DFT results

NiSbTe (space group P213), (001) surface, 9.4 Å film by MS-PBEl -> D(E) averaged from about 0.2 eV below to about 0.2 eV above EF 0.464 states/eV per atom
Bi1 Na2 Rb1(110) (space group Fm-3m), 14.1 Å thick film by HISS -> E_vac − E_CBM 2.77 eV
Cu1 Ir2 Sc3(110) (space group P4/mmm), 4.4 Å thick film by HSE03+SOC -> work function 3.59 eV
Au5 In2 Pd1 (space group Pbam) by r²SCAN -> D(E) averaged from about 0.4 eV below to about 0.4 eV above EF 0.347 states/eV per atom
Ni4 Pd2 Pt1(11-20) (space group R3m), 4.0 Å thick film by r²SCAN -> work function 4.56 eV
S7 Ta1 Te1 W3 (space group P1), I dopant on a S site (I_S) (site 3 of 7), sublattice concentration 1/14 by rVV10 -> substitutional energy 0.81 eV
ScFeAl5 (space group P4/mmm) by SCAN -> D(E) averaged from about 0.4 eV below to about 0.4 eV above EF 0.418 states/eV per atom
In2 La2 Pd1(010) (space group C2/m), 4.0 Å thick film by rev-vdW-DF2 -> D(E) averaged from about 0.2 eV below to about 0.2 eV above EF 1.139 states/eV per atom